Simulation summary

LDA gives Nb2Mo2S3Se2Te3 (Pm) (remark: doubtful: it includes the strain energy of another functional's geometry) a formation energy referenced to the Pm phases of Mo4S3Se2Te3 and Nb4S3Se2Te3 of -12.85 meV/atom.
PBE+D3(BJ) predicts that NbMo3S3Se2Te3 (Pm) has a formation energy referenced to the Pm phases of Mo4S3Se2Te3 and Nb4S3Se2Te3 of 15.15 meV/atom.